Relaxed structures from a DFT study of Ga on Si's site next to a vacancy of Ge in SiGe (F-43m)

They can include metastable forms and reference structures, such as a clean host or a free molecule. Learned potentials proposed many of the starting structures, and made any amorphous part.

A periodic cell (GaGe107Si107, charge -1, net moment 2 μB), relaxed in HSE06:
215
Lattice="-0.0001 0 -16.6403 16.6402 0 0.0001 0 -16.6402 0" pbc="T T T"
Ge 2.769 -13.871 -16.635
Ge 8.322 -13.871 -16.633
Ge 13.857 -13.877 -16.625
Ge 5.545 -11.097 -16.638
Ge 11.089 -11.114 -16.62
Ge 16.636 -11.098 -16.636
Ge 13.863 -8.325 -16.635
Ge 11.095 -5.538 -16.631
Ge 16.637 -5.549 -16.637
Ge 8.324 -2.77 -16.636
Ge 13.864 -2.772 -16.633
Ge 5.556 0.001 -16.631
Ge 11.091 -0.003 -16.626
Ge 16.62 -0.005 -16.62
Si 1.384 -9.71 -15.251
Si 6.936 -9.711 -15.252
Si 4.16 -6.934 -15.254
Si 9.708 -6.944 -15.263
Si 1.383 -4.158 -15.252
Si 6.933 -4.161 -15.258
Si 4.15 -1.386 -15.263
Si 1.377 -15.256 -15.246
Si 6.953 -15.259 -15.235
Si 12.473 -15.261 -15.227
Si 4.16 -12.486 -15.249
Si 9.711 -12.514 -15.22
Si 15.249 -12.486 -15.249
Si 12.478 -9.717 -15.246
Si 15.249 -6.934 -15.249
Si 12.475 -4.141 -15.235
Si 9.705 -1.389 -15.237
Si 15.22 -1.383 -15.22
Ge 5.554 -13.871 -13.863
Ge 16.625 -13.877 -13.857
Ge 2.769 -11.099 -13.863
Ge 8.322 -11.102 -13.864
Ge 13.857 -11.109 -13.857
Ge 5.546 -8.323 -13.866
Ge 11.093 -8.323 -13.865
Ge 16.635 -8.325 -13.863
Ge 8.322 -5.562 -13.885
Ge 2.771 -5.548 -13.866
Ge 13.863 -5.54 -13.863
Ge 5.532 -2.772 -13.885
Ge 16.633 -2.772 -13.863
Ge 2.771 -0.001 -13.865
Ge 8.361 -16.624 -13.826
Ge 11.068 -13.932 -13.803
Ge 11.111 -2.733 -13.826
Ge 13.802 -0.026 -13.802
Si 4.163 -15.257 -12.478
Si 15.227 -15.261 -12.473
Si 1.377 -12.488 -12.479
Si 6.953 -12.5 -12.475
Si 12.473 -12.507 -12.473
Si 4.162 -9.714 -12.48
Si 9.709 -9.713 -12.477
Si 15.246 -9.717 -12.478
Si 1.38 -6.932 -12.48
Si 6.936 -6.934 -12.484
Si 12.478 -6.931 -12.478
Si 4.16 -4.158 -12.484
Si 9.71 -4.174 -12.516
Si 15.235 -4.141 -12.475
Si 1.381 -1.385 -12.477
Si 6.92 -1.384 -12.516
Si 9.832 -15.411 -12.323
Si 12.323 -1.262 -12.323
Ge 8.332 -2.762 -11.182
Ge 2.771 -13.87 -11.093
Ge 8.361 -13.908 -11.11
Ge 13.803 -13.932 -11.068
Ge 5.556 -11.103 -11.095
Ge 11.091 -11.108 -11.091
Ge 16.62 -11.114 -11.089
Ge 2.77 -8.324 -11.094
Ge 8.323 -8.321 -11.095
Ge 13.865 -8.323 -11.093
Ge 5.556 -5.538 -11.096
Ge 11.094 -5.536 -11.094
Ge 16.631 -5.538 -11.095
Ge 2.773 -2.771 -11.095
Ge 13.826 -2.733 -11.111
Ge 5.558 0 -11.094
Ge 16.626 -0.003 -11.091
Si 12.323 -15.411 -9.832
Si 1.381 -15.257 -9.709
Si 6.92 -15.218 -9.71
Si 4.15 -12.471 -9.708
Si 9.705 -12.498 -9.705
Si 15.22 -12.514 -9.711
Si 1.377 -9.717 -9.71
Si 6.936 -9.709 -9.708
Si 12.477 -9.713 -9.709
Si 4.164 -6.93 -9.712
Si 9.712 -6.93 -9.712
Si 15.263 -6.944 -9.708
Si 1.385 -4.158 -9.708
Si 12.516 -4.174 -9.71
Si 6.962 -4.132 -9.734
Si 4.164 -1.382 -9.712
Ga 9.7 -1.394 -9.7
Si 15.237 -1.389 -9.705
Ge 13.826 -16.623 -8.361
Ge 11.111 -13.908 -8.361
Ge 8.332 -16.552 -8.332
Ge 16.633 -13.871 -8.322
Ge 5.532 -13.85 -8.322
Ge 2.768 -11.089 -8.32
Ge 8.324 -11.098 -8.324
Ge 13.864 -11.102 -8.322
Ge 0.005 -8.326 -8.32
Ge 5.553 -8.315 -8.324
Ge 11.095 -8.321 -8.323
Ge 13.885 -5.562 -8.322
Ge 2.779 -5.541 -8.324
Ge 8.334 -5.526 -8.334
Ge 5.568 -2.76 -8.334
Ge 11.182 -2.762 -8.332
Ge 16.636 -2.77 -8.324
Ge 2.773 0.001 -8.323
Si 15.235 -15.26 -6.953
Si 12.475 -12.5 -6.953
Si 9.734 -4.132 -6.962
Si 6.962 -1.36 -6.962
Si 4.16 -15.251 -6.936
Si 9.71 -15.218 -6.92
Si 1.383 -12.482 -6.936
Si 6.933 -12.477 -6.933
Si 4.162 -9.702 -6.936
Si 9.708 -9.709 -6.936
Si 15.252 -9.711 -6.936
Si 1.392 -6.932 -6.936
Si 6.944 -6.92 -6.944
Si 12.484 -6.934 -6.936
Si 15.258 -4.161 -6.933
Si 4.174 -4.15 -6.944
Si 1.385 -1.386 -6.936
Si 12.516 -1.384 -6.92
Ge 5.556 -16.638 -5.556
Ge 13.863 -13.871 -5.554
Ge 11.095 -11.103 -5.555
Ge 8.324 -8.315 -5.552
Ge 5.553 -5.541 -5.553
Ge 11.097 -5.538 -5.556
Ge 2.779 -2.77 -5.553
Ge 8.334 -2.76 -5.568
Ge 11.094 0 -5.558
Ge 16.631 0.001 -5.555
Ge 2.771 -13.868 -5.546
Ge 8.322 -13.85 -5.532
Ge 5.547 -11.09 -5.547
Ge 16.638 -11.097 -5.545
Ge 2.775 -8.319 -5.547
Ge 13.866 -8.323 -5.546
Ge 0.004 -5.547 -5.547
Ge 13.885 -2.772 -5.532
Si 1.381 -15.255 -4.162
Si 6.936 -15.251 -4.16
Si 12.478 -15.257 -4.163
Si 4.16 -12.48 -4.16
Si 15.249 -12.486 -4.16
Si 1.386 -9.708 -4.161
Si 6.936 -9.702 -4.162
Si 12.48 -9.714 -4.162
Si 4.164 -6.93 -4.164
Si 9.712 -6.93 -4.163
Si 15.254 -6.934 -4.16
Si 1.392 -4.158 -4.162
Si 12.484 -4.158 -4.16
Si 6.944 -4.15 -4.174
Si 4.164 -1.382 -4.164
Si 9.712 -1.382 -4.164
Si 9.708 -12.471 -4.15
Si 15.263 -1.386 -4.15
Ge 5.546 -13.868 -2.771
Ge 11.093 -13.87 -2.771
Ge 16.635 -13.871 -2.769
Ge 2.772 -11.095 -2.772
Ge 8.32 -11.089 -2.768
Ge 13.863 -11.099 -2.769
Ge -0.001 -8.322 -2.772
Ge 5.548 -8.319 -2.775
Ge 11.094 -8.324 -2.77
Ge 2.775 -5.547 -2.775
Ge 8.324 -5.541 -2.779
Ge 13.866 -5.548 -2.77
Ge 0.005 -2.774 -2.768
Ge 5.553 -2.77 -2.779
Ge 11.095 -2.771 -2.773
Ge 2.77 0 -2.77
Ge 8.323 0.001 -2.773
Ge 13.865 -0.001 -2.771
Si 4.162 -15.255 -1.38
Si 9.709 -15.257 -1.381
Si 15.247 -15.256 -1.377
Si 1.385 -12.483 -1.384
Si 6.936 -12.482 -1.382
Si 12.479 -12.488 -1.377
Si 4.161 -9.708 -1.386
Si 9.71 -9.717 -1.377
Si 15.251 -9.71 -1.384
Si 1.387 -6.933 -1.386
Si 6.936 -6.932 -1.391
Si 12.48 -6.932 -1.38
Si 4.162 -4.158 -1.392
Si 9.708 -4.158 -1.385
Si 15.252 -4.158 -1.382
Si 1.377 -1.384 -1.377
Si 6.936 -1.386 -1.385
Si 12.477 -1.385 -1.381
Ge 2.772 -8.322 0.001
Ge 8.32 -8.326 -0.005
Ge 5.547 -5.547 -0.004
Ge 2.768 -2.774 -0.005
